## Si–Si bond cleavage by water in the Si cluster model Si(SiH3)3-SiH3 in the aqueous phase, neat H₂O, direct path not via an adduct, 3 added explicit H₂O
ωB97M-V/SMD//B3LYP-D4 results
remark: this method missed its lab check
Eel(reactant complex) − Eel(separated reactants): -18.9 kJ mol⁻¹
electronic energy of the first transition state relative to the separated reactants (Si-O forms, Si-Si breaks and H transfer): 116.1 kJ/mol
electronic energy of the reaction intermediate (bond broken, new group bound to the centre) relative to the isolated reactants: 105.6 kJ mol⁻¹
electronic energy of the transition state involving 2 hydrogen transfers (TS2) referenced to the infinitely separated reactants: 111.5 kJ mol⁻¹
ΔEel(separated reactants → product complex): -53.9 kJ mol⁻¹

## H3O⁺-assisted cleavage of the Si–O bond by HF in water for the Si(OH)3-OSiF3 cluster model of SiO2, reactants plus 3 explicit H2O, preformed etchant complex conc. 1 M, associative mechanism
ωB97M-V/SMD//B3LYP-D4 results
remark: this method missed its lab check
Eel(reactant complex) − Eel(separated reactants): -45.5 kJ mol⁻¹
E_elec rel. to isolated reactants (TS1, Si-F formation/H transfer): -27.1 kJ mol⁻¹
electronic energy change on forming the intermediate adduct from the isolated reactants: -58.3 kJ mol⁻¹
ΔE(TS2, Si–O cleavage + H transfer) vs. separated reactants: -35.4 kJ mol⁻¹
ΔEel(separated reactants → product complex): -59.4 kJ mol⁻¹

## the aqueous cleavage of the Ga-As bond of Ga(OH)2(H2O)-AsH2 (a cluster model of GaAs) by H3PO4, 4 further explicit waters, etchant at 1 mol/L, a path on which the metal first binds the new group
ωB97M-V/SMD//B3LYP-D4 results
remark: this method missed its lab check; includes the metal's uptake of water; the metal may hold too few waters
Eel(reactant complex) − Eel(separated reactants): -100.2 kJ mol⁻¹
relative electronic energy of TS1 (Ga–O bond forming, separated reactants = 0): -64.6 kJ mol⁻¹
ΔE_elec(separated reactants → IM1, bond unbroken, new metal-bound group other than H2O): -112.9 kJ mol⁻¹
electronic energy of the transition state involving 2 hydrogen transfers (TS2) referenced to the infinitely separated reactants: -22.9 kJ mol⁻¹
Eel(INT2) − Eel(separated reactants) with the bond intact and a new non-H2O ligand on the metal: -67.7 kJ mol⁻¹
electronic energy of the gallium–arsenic bond cleavage transition state (TS3) referenced to the infinitely separated reactants: -65.2 kJ mol⁻¹

## the aqueous cleavage of the Si-O bond of Si(OH)3-OSi(OH)3 (a cluster model of SiO2) by OH⁻, 6 further explicit waters, etchant at 1 mol/L, associative path
ωB97M-V/SMD//B3LYP-D4 results
remark: this method missed its lab check
Eel(reactant complex) − Eel(separated reactants): -116.1 kJ mol⁻¹
relative electronic energy of TS1 (Si–O bond forming, separated reactants = 0): -63.4 kJ mol⁻¹
electronic energy of INT1 (adduct) relative to the isolated reactants: -66.2 kJ mol⁻¹
electronic energy of the transition state involving 2 hydrogen transfers (TS2) referenced to the infinitely separated reactants: -49.8 kJ mol⁻¹
electronic energy of the second reaction intermediate (adduct) measured from the reactants at infinite separation: -102.7 kJ mol⁻¹
electronic energy of the silicon–oxygen bond cleavage transition state (TS3) referenced to the infinitely separated reactants: -76.3 kJ mol⁻¹

## aqueous reaction in which the HO2⁻ anion oxidizes the germanium–silicon bond of the SiGe model cluster GeH(OH)2-SiH3, 3 additional explicit water molecules, 1 M etchant, stepwise oxidation
ωB97M-V/SMD//B3LYP-D4 results
remark: this method missed its lab check
Eel(reactant complex) − Eel(separated reactants): -49.8 kJ mol⁻¹
relative electronic energy of TS1 (Si–O bond forming, separated reactants = 0): -46.5 kJ mol⁻¹
electronic energy of the intermediate relative to the separated reactants (with the bond whole): -67.3 kJ/mol
electronic energy of the second transition state relative to the separated reactants (Ge-O forms, Ge-Si breaks and O-O breaks): -33.9 kJ/mol
ΔEel(separated reactants → product complex): -530.7 kJ mol⁻¹

## aqueous oxidation of the Si-H bond of SiH(SiH3)2-H (a cluster model of silicon) by H2O2 with NH3, 3 extra explicit H2O, preassociated etchant at 1 mol/L, multistep oxidation
ωB97M-V/SMD//B3LYP-D4 results
remark: this method missed its lab check
Eel(reactant complex) − Eel(separated reactants): -25.6 kJ mol⁻¹
relative electronic energy of TS1 (Si–O bond forming, separated reactants = 0): 2.6 kJ mol⁻¹
electronic energy change on forming the intermediate adduct from the isolated reactants: -7.9 kJ mol⁻¹
electronic energy of the second transition state relative to the separated reactants (H-O forms, Si-H breaks and O-O breaks): 57.0 kJ/mol
ΔEel(separated reactants → product complex): -443.4 kJ mol⁻¹

## the aqueous cleavage of the Si-C bond of Si(OH)3-CH2NH2 (a cluster model of a low-k film, as made or after a plasma) by F⁻, 3 further explicit waters, etchant at 1 mol/L, associative path
ωB97M-V/SMD//B3LYP-D4 results
remark: this method missed its lab check
Eel(reactant complex) − Eel(separated reactants): -74.9 kJ mol⁻¹
relative electronic energy of TS1 (Si–F bond forming, separated reactants = 0): -11.9 kJ mol⁻¹
electronic energy change on forming the intermediate adduct from the isolated reactants: -23.0 kJ mol⁻¹
ΔE(TS2, Si–C cleavage + H transfer) vs. separated reactants: 42.3 kJ mol⁻¹
ΔEel(separated reactants → product complex): -153.7 kJ mol⁻¹

## silicon–hydrogen bond scission in SiH3-H on reaction with HF2⁻ under aqueous conditions, plus 3 explicit H2O, etchant conc. 1 M, proceeding associatively
ωB97M-V/SMD//B3LYP-D4 results
remark: this method missed its lab check
Eel(reactant complex) − Eel(separated reactants): -10.1 kJ mol⁻¹
electronic energy ΔE of transition state 1 (2 hydrogen transfers and Si–F bond formation) referenced to the free reactants: 27.3 kJ mol⁻¹
electronic energy change on forming the intermediate adduct from the isolated reactants: 12.8 kJ mol⁻¹
Eel(TS2, Si–H breaking and H transfer) − Eel(separated reactants): 28.1 kJ mol⁻¹
ΔEel(separated reactants → product complex): -94.6 kJ mol⁻¹

## Si-O scission by HF (aqueous, HSQ cluster model SiH3-OSiH3), plus 3 explicit H2O, etchant conc. 1 M, proceeding associatively
ωB97M-V/SMD//B3LYP-D4 results
remark: this method missed its lab check
Eel(reactant complex) − Eel(separated reactants): -12.8 kJ mol⁻¹
electronic energy ΔE of transition state 1 (2 hydrogen transfers and Si–F bond formation) referenced to the free reactants: -1.6 kJ mol⁻¹
electronic energy of INT1 (adduct) relative to the isolated reactants: -6.0 kJ mol⁻¹
electronic energy of the transition state involving 2 hydrogen transfers (TS2) referenced to the infinitely separated reactants: -4.1 kJ mol⁻¹
electronic energy of the second reaction intermediate (adduct) measured from the reactants at infinite separation: -26.3 kJ mol⁻¹
ΔEel(separated reactants → product complex): -30.0 kJ mol⁻¹

## the aqueous oxidation of the Si-Si bond of Si(SiH3)(CH3)(OH)-SiH3 (a cluster model of silicon with carbon) by H2O2, 3 further explicit waters, etchant at 1 mol/L, multistep oxidation
ωB97M-V/SMD//B3LYP-D4 results
remark: this method missed its lab check
Eel(reactant complex) − Eel(separated reactants): -31.2 kJ mol⁻¹
electronic energy ΔE of transition state 1 (2 hydrogen transfers and Si–O bond formation) referenced to the free reactants: 46.7 kJ mol⁻¹
electronic energy change on forming the intermediate adduct from the isolated reactants: 39.7 kJ mol⁻¹
electronic energy of the second transition state relative to the separated reactants (Si-O forms, Si-Si breaks, O-O breaks and 2 H transfers): 59.1 kJ/mol
ΔEel(separated reactants → product complex): -578.1 kJ mol⁻¹

## Si–C acid hydrolysis by H3O⁺(aq) in SiC or SiCO modeled as a SiF3-CH(SiH3)2 cluster, plus 3 explicit H2O, etchant conc. 1 M, proceeding associatively
ωB97M-V/SMD//B3LYP-D4 results
remark: this method missed its lab check; probably too high, as the hydronium must stay beside the bond
Eel(reactant complex) − Eel(separated reactants): -24.4 kJ mol⁻¹
electronic energy ΔE of transition state 1 (2 hydrogen transfers and Si–O bond formation) referenced to the free reactants: 11.1 kJ mol⁻¹
electronic energy change on forming the intermediate adduct from the isolated reactants: -7.7 kJ mol⁻¹
electronic energy of the second transition state relative to the separated reactants (Si-O forms, Si-C breaks and H transfer): 114.4 kJ/mol
ΔEel(separated reactants → product complex): -85.4 kJ mol⁻¹

## the aqueous cleavage of the Si-O bond of Si(OH)3-OTi(OH)3 (a cluster model of a silicate of Ti) by acid hydrolysis with H3O⁺, 3 further explicit waters, etchant at 1 mol/L, associative path
ωB97M-V/SMD//B3LYP-D4 results
remark: this method missed its lab check; includes the metal's uptake of water; the metal may hold too few waters; forms with a further bridge, which can be much lower, were left out
Eel(reactant complex) − Eel(separated reactants): -59.7 kJ mol⁻¹
relative electronic energy of TS1 (Si–O bond forming, separated reactants = 0): -19.5 kJ mol⁻¹
electronic energy of INT1 (adduct) relative to the isolated reactants: -40.4 kJ mol⁻¹
electronic energy ΔE of the second TS (transfer of H) measured from the separated reactants: -18.1 kJ mol⁻¹
electronic energy of the second reaction intermediate (adduct) measured from the reactants at infinite separation: -32.8 kJ mol⁻¹
electronic energy of the silicon–oxygen bond cleavage transition state (TS3) referenced to the infinitely separated reactants: -26.9 kJ mol⁻¹